Computed values

With HSE06 ΔSCF on r²SCAN geometries, we obtain for a hydroxyl's O at interstitial H (charge -1; with two electrons trapped on metals) in In-Ga-Zn oxide (amorphous, 1:1:2 metal atomic ratio) (remark: a learned potential made the glass; without the cell's charged background, about 0.2 eV higher per unit of positive charge; some sites may ionize in a larger cell; some sites aren't minima in HSE06; most sites include a lasting rearrangement of the glass; most sites are probably less stable than at charge +1) a core-level O 1s binding-energy shift (relative to its element's mean in the defect-free film, mean over 21 sites) of 1.13 eV, a core-level O 1s binding-energy shift (relative to its element's mean in the defect-free film, lowest of 21 sites) of 0.32 eV, a core-level O 1s binding-energy shift (relative to its element's mean in the defect-free film, highest of 21 sites) of 1.92 eV, a core-level O 1s binding-energy shift (relative to its element's mean in the defect-free film, mean over the 4 sites where it's bonded to 1 In, 1 Ga and 1 Zn) of 1.15 eV and a core-level O 1s binding-energy shift (relative to its element's mean in the defect-free film, mean over the 9 sites where it's bonded to 1 In and 2 Zn) of 1.03 eV.

Calculations on B on Si's site next to C on O's site in alpha-quartz SiO2 in P3221 (charge 0, spin 1/2, about C1 symmetry, nucleus: O with 2 Si at 1.61 to 1.63 Å, 2.93 Å from the atom with the most spin) with r²SCAN on HSE06 geometries (remark: in a test radical the isotropic part was over 25% off the all-electron value) yield an isotropic ¹⁷O hyperfine coupling a of -11.3 MHz and an axial ¹⁷O hyperfine coupling b (A∥ = a + 2b) of -1.90 MHz.

Calculations on brittle cleavage parallel to the (211) crystallographic plane of iridium in Fm3̄m (cleaved between atomic layers spaced 0.78 Å apart) with DFT-r2SCAN yield a rigid separation energy (at a rigid opening of 1.4 Å) of 4.425 J/m², a rigid separation energy (at a rigid opening of 1.9 Å) of 5.306 J/m², a rigid separation energy (at a rigid opening of 2.6 Å) of 5.940 J/m², a rigid separation energy (at a rigid opening of 3.6 Å) of 6.250 J/m² and a rigid separation energy (rigidly separated, far apart) of 6.340 J/m².

With r²SCAN ΔSCF on r²SCAN+rVV10 geometries, we obtain for a surface Si atom (bonded to 3 Si, and to Ru of the adsorbate; 0.2 Å below the adsorbate-free surface's top heavy atom) beside intact adsorbed RuCp2 on bare (100)-oriented silicon surface with asymmetric dimers in a primitive (2×2) pattern (at a coverage of 0.85/nm²) (remark: its lab check passed, but had no case like this; partly dissociated, with a bond stretched by over 18%) a core-level Si 2p3/2 binding energy (from the vacuum level of the adsorbate-free surface, calibrated to one measured line) of 104.10 eV, a core-level Si 2p3/2 binding-energy shift (relative to the substrate's own line) of -0.14 eV, an initial-state part of the Si 2p3/2 shift (relative to the substrate's own line) of -0.16 eV and a final-state (screening) part of the Si 2p3/2 shift (relative to the substrate's own line) of 0.02 eV.

With DFT-r2SCAN, we obtain for an oxygen vacancy close to the interface between amorphous Al₂O₃ and (2̄01) β-Ga₂O₃ (a-Al₂O₃ side, 2.6 Å from interface 2, site with 3 Al nearest neighbors) (remark: one site in one model; one charge is only metastable; includes a wider rearrangement of the stack; not converged with the cell's size; a lower structure may be missing; the same calculation in HSE06 missed its lab check) a transition level above valence band of β-Ga2O3 (+2/+1) of 3.29 eV.

With DFT-PBEsol, we obtain for Cu in an interstitial position (Cuᵢ) in zinc-blende gallium monoarsenide (net charge +1 e) (remark: rough, as an atom is too loosely held to be harmonic; rough, as it relaxed to another structure than r2SCAN's; that move may be an artifact of one k-point) an on-site force constant of Cu (in any direction) of 2.0 eV/Å².

With DFT-HSE06, we obtain for an O interstitial (Oᵢ) in monoclinic hafnium(IV) oxide in P2₁/c (charge -1, spin 1/2, about C1 symmetry, nucleus: O with 2 O at 2.03 to 2.30 Å and 3 Hf at 2.10 to 2.35 Å, part of the defect and with the most spin) (remark: this charge is never the stable one) an isotropic ¹⁷O hyperfine coupling a of -55.6 MHz, an axial ¹⁷O hyperfine coupling b (A∥ = a + 2b) of -97.7 MHz, a quadrupole coupling eQVzz/h of ¹⁷O of -8.84 MHz, a field-gradient asymmetry η of 0.25, a net spin on the atom (in its Voronoi cell) of 0.601 electrons and a net s spin on the atom (in its PAW sphere) of 0.011 electrons.

Calculations on the bcc W(110) / D513 Ni2Al3(11-20) junction (bottom-to-top order, 9:2 surface-cell match, maximum strain 1.6%, 12° twist between close-packed rows of successive crystals) with DFT-r2SCAN (remark: this method missed its lab check; an idealized interface) yield a work of adhesion (between the lower W and the upper Ni2Al3) of 3.95 J/m².

With DFT-r2SCAN, we obtain for In on Ce's site in ceria (CeO2) in Fm-3m (remark: this charge state isn't settled) a Bader charge of the In atom (defect charge +3) of 2.03 e.

Calculations on the reaction SiH3* → SiH2* + H* (decomposition of an adsorbed fragment; the group's H moves to a surface Si atom that is two bonds from its site) at two neighbouring top atoms (Si-SiH3 and bare Si) on otherwise H-covered 4H-SiC(0001) (cell cross-section 0.98 nm² parallel to the surface) with transition-state theory on HSE06-D3(BJ)//r²SCAN+rVV10 with a ωB97M-V cluster correction (remark: r2SCAN+rVV10 missed its lab check on barriers) yield a log10 of the rate constant of crossing the barrier in s⁻¹ (1100 °C) of 11.2, a log10 of the rate constant of crossing the barrier in s⁻¹ (1350 °C) of 11.4 and a log10 of the rate constant of crossing the barrier in s⁻¹ (1600 °C) of 11.6.

With r²SCAN+rVV10, we obtain for the reaction [C5H4N]* + Ru(EtCp)(dmpd) → dmpd* + [C5H4N]Ru(EtCp)* (Ru(EtCp)(dmpd) = (2,4-dimethylpentadienyl)(ethylcyclopentadienyl)ruthenium) at a full inhibitor layer of pyridine (bound by pyridine → C5H4N* + ½ H2; 4.5 per nm²), less one molecule per cell, on pristine (100) surface of TiN (cell footprint 1.78 nm²) (remark: not checked against measurements; a structure isn't fully relaxed; from a constrained structure, not a true saddle; its electronic state is in doubt) an activation barrier (from the adsorbed state) of 6.89 eV.

With LAK on r²SCAN geometries, we obtain for an In atom (bonded to 5 O; 3.11 Å from the defect) at interstitial H (charge -1; as H on metal; nearest metals Zn at 1.6 Å, Zn at 1.8 Å, Ga at 2.8 Å, Ga at 3.0 Å and In at 3.1 Å) in a-InGaZnO₄ obtained at a quenching rate of 3 K ps⁻¹ (remark: such values missed their lab check, which had only other elements; a learned potential made the glass; usually not the lowest form at this charge; the sign means little, as η is near 1) a quadrupole coupling C_Q of ¹¹⁵In of -218 MHz.

Calculations on Sc-doped polar orthorhombic (Pca2_1) HfO₂ with Sc on 6.25% of cation sites, compensating vacancies on 1.56% and uncompensated vacancies on 1.56% of the O sites (σ = 0, Hf₃₀Sc₂O₆₂ SQS (one configuration), monodomain, direction 1 = longest axis, direction 3 = +P defined from the fluorite structure) with DFT-PBEsol (remark: not checked against measurements) yield a piezoelectric constant d33 of -2.2 pm/V, a piezoelectric constant d31 of -2.0 pm/V, a piezoelectric constant d32 of -1.8 pm/V, a piezoelectric constant d15 of -2.1 pm/V, a piezoelectric constant d24 of 8.3 pm/V and a piezoelectric constant d33,f of a clamped film (along c) of -3.44 pm/V.

Calculations on the gas-phase abstraction pathway from B(CH₃)₃ + H to B(CH₂)(CH₃)₂ + H₂ with ωB97X-D3(BJ) yield a H-H distance (new bond in the second product) of 0.76 Å and a H-H Mayer bond order (new bond in the second product) of 1.00.

With LAK on r²SCAN geometries, we obtain for a Ga atom (neighbours O at 1.82, 1.85 and 1.86 Å; nearest metal Zn at 2.97 Å; 2.07 Å from the defect) with the most spin in its sphere at an O vacancy holding two H (charge +1; as one H on metal and a hydroxyl; the missing O was bonded to 2 Ga and 2 Zn; nearest metals Zn at 1.7 Å, Ga at 1.9 Å, Ga at 2.3 Å, Zn at 2.5 Å and Ga at 3.4 Å) in amorphous In-Ga-Zn oxide (In:Ga:Zn = 1:3:2) (remark: not checked against measurements; a learned potential made the glass; it may ionize in a larger cell; the isotropic part lacks core polarization; this form is never the stable one in HSE06) an isotropic ⁶⁹Ga hyperfine coupling of 1280 MHz, a principal ⁶⁹Ga hyperfine value (smallest in size) of 1219 MHz, a principal ⁶⁹Ga hyperfine value (middle in size) of 1220 MHz and a principal ⁶⁹Ga hyperfine value (largest in size) of 1401 MHz.

Calculations on gaseous Hf(SH) (name: (sulfanyl)hafnium) with CCSD(T)//ωB97X-D3(BJ) (remark: not checked against measurements) yield an anion vertical detachment energy (the anion is rearranged) of 2.08 eV.

Calculations on gaseous OsCl4 (name: osmium tetrachloride) with PBE0-D3(BJ)//ωB97X-D3(BJ) (remark: not checked against measurements) yield an anion vertical detachment energy of 4.16 eV.

With ωB97M-V//ωB97X-D3(BJ), we obtain for the gas-phase dissociative ionization e⁻ + SnCl4(SMe2) → SnCl4 + Me2S⁺ + 2 e⁻ (remark: not checked against measurements) a thermochemical threshold energy at 0 K of 9.05 eV.

With r²SCAN+rVV10, we obtain for an unsupported 3-cation-layer ZrO₂ (011) slab cleaved from the centrosymmetric orthorhombic Pbcn phase (indices in the a, b, c = 5.0, 5.6, 5.2 Å setting, adsorbate-free) (remark: not checked against measurements; the Pbcn crystal isn't quite a minimum; the film left that phase as it relaxed, and what it became depends on the search) a mean cation Bader charge in cation layer 1 (counted from the surface, mean of both faces) of 2.56 e and a mean cation Bader charge in cation layer 2 (counted from the surface, mean of both faces) of 2.64 e.

With r²SCAN+rVV10//rev-vdW-DF2, we obtain for the reaction Mo(NH)Cl2* → MoNCl2* + H* on Mo/N-terminated β-Mo2N(001) (remark: this method puts whole depositions too far uphill) a reaction energy (each species adsorbed separately) of -0.06 eV.

Calculations on Sc/F co-substituted anatase TiO₂ with 1 Sc on the Ti sublattice and 1 F on the O sublattice per 8 f.u. (lowest arrangement found, stress-free, space group Cmm2, the ideal anatase cell's axes a ≤ b, single domain at 0 K and fixed strain) with DFT (LDA) (remark: the same calculation in r2SCAN+rVV10 missed its lab check) yield a permittivity between fields of ±1 MV/cm (along b) of 56.7, a polarization induced by 1 MV/cm (along b) of 4.93 μC/cm² and an energy density stored at 1 MV/cm (along b) of 2.45 J/cm³.

With DFT-r2SCAN, we obtain for W segregated at the Σ3 (111)[11̄0] symmetric tilt grain boundary in fcc Cu (1 solute atom per 0.66 nm²) (remark: this method missed its lab check) a segregation energy from a substitutional site in bulk Cu (negative if bound) (most stable site) of -0.03 eV.

With RPBE//rev-vdW-DF2, we obtain for the reaction SiH2Cl2* → SiHCl2* + H* on Si-terminated CoSi2(111) precovered with 5.4 SiCl per nm² (1.12 nm² of surface per periodic cell) (remark: not checked against measurements) a reaction energy (each species adsorbed separately) of 0.04 eV.

Calculations on a Ga atom (neighbours O at 1.84, 1.87 and 1.89 Å; nearest metal Ga at 3.01 Å; 1.67 Å from the defect) with the most spin in its sphere at an O vacancy (charge +1; the missing O was bonded to 3 Ga; nearest metals Ga at 1.7 Å, Ga at 2.1 Å, Ga at 2.4 Å, Ga at 3.2 Å and Ga at 3.4 Å) in Ga₂O₃ with an amorphous structure with LAK on r²SCAN geometries (remark: a learned potential made the glass; this form is never the stable one in HSE06) yield a net s spin on the atom (in its PAW sphere) of 0.188 electrons, a net p spin on the atom (in its PAW sphere) of 0.127 electrons and a net d spin on the atom (in its PAW sphere) of -0.005 electrons.